* tetragonal TaMo2B2 (space group P4/mbm), +2.4% biaxial strain in the (001) plane: LDA theoretical electronic band gap 0.0 eV
* trigonal TiMoS2Se2 (space group P3m1), -1.5% uniaxial strain along [11-20]: HSE06+D3(BJ) theoretical electronic band gap 0.0 eV
* IrBi2 (space group C2/m): TM theoretical electronic band gap 0.0 eV [experiment: IrBi2 (monoclinic, P21/c): band gap = 0 eV (a metal, no gap)]
* rhombohedral MgScInSiO6 (space group R3): HSE06 theoretical electronic band gap 5.1 eV
* ε-diindium trisulfide: WC theoretical electronic band gap 0.4 eV [experiment: In2S3 (β, I41/amd): band gap = 2.0 eV (direct)]
* tetragonal CuAsN2 (space group I-42d): M06-HF theoretical electronic band gap 9.5 eV
* monoclinic FePSe (space group P21/c), +1.5% uniaxial strain along [001]: HSE06 theoretical electronic band gap 1.1 eV
* LaSnSbO6 (space group P-31m): HSE12 theoretical electronic band gap 4.2 eV
* monoclinic MoTiSe4 (space group C2/m): HSE06 theoretical electronic band gap 0.0 eV
* monoclinic LuBiO4 (space group P21/c), +1% uniaxial strain along [001]: PBE0 theoretical electronic band gap 3.1 eV
* tetragonal BeCaO2 (space group I-42d), +1.5% biaxial strain in the (001) plane: PBEsol theoretical electronic band gap 4.6 eV
* Fe4MnAl2 (space group R-3m), at 2 GPa: PBEsol+DMFT theoretical electronic band gap 0.0 eV
* cubic Co2GaGe (space group Fm-3m), +1.5% uniaxial strain along [111]: SCAN+rVV10 theoretical electronic band gap 0.0 eV
* monoclinic Ga5AlN2As4 (space group Cm), +3% uniaxial strain along [001], other dimensions held: PBEsol theoretical electronic band gap 0.0 eV
* monoclinic NbMo2O8 (space group C2/m): v2-sregTM theoretical electronic band gap 0.0 eV
* TlAsP2Se6 (space group P21): r2SCAN theoretical electronic band gap 1.3 eV